crystal; case; functional; remark; enthalpy at 298 K with respect to the infinitely separated reactants [kJ mol⁻¹]
the reactant complex of the gas-phase oxidative addition Co(CO)3 + N2H4 → Co(NH2)2(CO)3; doublet; ωB97M-V//ωB97X-D3(BJ); not checked against measurements; -67.3
TiF₄···H₂O₂ precursor complex on the gas-phase protolysis pathway to Ti(OOH)F₃ + HF; spin-zero state; r2SCAN-D4//ωB97X-D3(BJ); not checked against measurements; -49.2
the product complex of the gas-phase abstraction MoF5 + CH3 → MoF4 + CH3F; triplet; r2SCAN-D4//ωB97X-D3(BJ); not checked against measurements; -77.4
intermediate of the gas-phase ligand exchange Ir(acac)(CO)2 + SiH2Cl2 → IrH(CO)2 + SiHCl2OC(CH3)(CHC(CH3)(O)); "singlet, whose only reacting bonds are the old Ir-O and the new Ir-H, off the path; acac: acetylacetonate"; PW6B95-D3(BJ)//ωB97X-D3(BJ); not checked against measurements; -37.6
exit-channel complex of the gas-phase SiF₄ + AlH₃ → SiHF₃ + AlH₂F ligand exchange; spin-zero state; PBE0-D3(BJ)//ωB97X-D3(BJ); not checked against measurements; -79.7
the reactant complex of the gas-phase oxidative addition Mo(CH2CHCH2)Cp(CO) + CH3CH2I → Mo(CH2CHCH2)(C2H5)CpI(CO); singlet; ωB97M-V//ωB97X-D3(BJ); not checked against measurements; -94.0
the reactant complex of the gas-phase oxidative addition PtCl2(CO) + N2H4 → Pt(NH2)2Cl2(CO); singlet; r2SCAN-D4//ωB97X-D3(BJ); not checked against measurements; -210.2
reactant complex of the gas-phase oxidative addition Ru(cod)(CO)2 + NH3 → RuH(NH2)(cod)(CO)2; "singlet; cod: 1,5-cyclooctadiene"; PW6B95-D3(BJ)//ωB97X-D3(BJ); not checked against measurements; -58.7
exit-channel complex of the protolysis Rh(CH₂CHCH₂)₃(g) + HCOOH(g) → Rh(CH₂CHCH₂)₂(HCOO)(g) + CH₃CHCH₂(g); spin-zero state; ωB97M-V//ωB97X-D3(BJ); not checked against measurements; -59.4
an intermediate of the gas-phase insertion SiH2(CH3)2 + SiH2 → CH3SiH(CH3)SiH3; singlet, with both the old and the new bonds; PW6B95-D3(BJ)//ωB97X-D3(BJ); not checked against measurements; -85.8
exit-channel complex of the gas-phase InCl₃ + AlI₃ → InCl₂I + AlClI₂ ligand exchange; spin-zero state; PBE0-D3(BJ)//ωB97X-D3(BJ); not checked against measurements; -173.6
product complex of the gas-phase silylation Mo(N(CH3)2)4 + SiH4 → Mo(N(CH3)2)3(SiH3) + HN(CH3)2; spin-zero state; PBE0-D3(BJ)//ωB97X-D3(BJ); not checked against measurements; 22.6
intermediate of the gas-phase ligand exchange Ti(N(CH3)2)4 + SiH2Cl2 → Ti(N(CH3)2)3Cl + SiH2ClN(CH3)2; off-pathway species, S = 0, with both reactant-side and product-side bonds; PW6B95-D3(BJ)//ωB97X-D3(BJ); not checked against measurements; -32.5
an intermediate of the gas-phase ligand exchange MoF6 + BCl3 → MoClF5 + BCl2F; singlet, with both the old and the new bonds; PW6B95-D3(BJ)//ωB97X-D3(BJ); not checked against measurements; 37.0
gas-phase SiH₂Cl₂···AlI₃ adduct formed prior to ligand exchange to SiHCl₂I and AlHI₂; spin-zero state; PW6B95-D3(BJ)//ωB97X-D3(BJ); not checked against measurements; -38.5
intermediate in the gas-phase exchange of ligands between RhCl(PF₃)₂ and AlH(CH₃)₂ to give RhH(PF₃)₂ and Al(CH₃)₂Cl; 2S+1 = 1, both reactant-side and product-side bonds present; PBE0-D3(BJ)//ωB97X-D3(BJ); not checked against measurements; -247.5